DFT results

compound  system  theory  remark  O 1s XPS binding energy shift vs. the mean over O atoms in the defect-free film [eV]
amorphous Ga-Zn-O with Ga:Zn = 1:2  O atom (neighbours Zn at 1.97 Å (which has 4 O), Zn at 1.99 Å (4 O), Ga at 2.06 Å (5 O), Zn at 2.11 Å (5 O); 2.62 Å from the defect) at an O vacancy (charge +2; the missing O was bonded to 4 Zn; nearest metals Zn at 2.2 Å, Zn at 2.6 Å, Zn at 3.0 Å, Ga at 3.1 Å and Zn at 3.2 Å)  r2SCAN ΔSCF  not checked against measurements; a learned potential made the glass; without the cell's charged background, about 0.2 eV higher per unit of positive charge  -0.04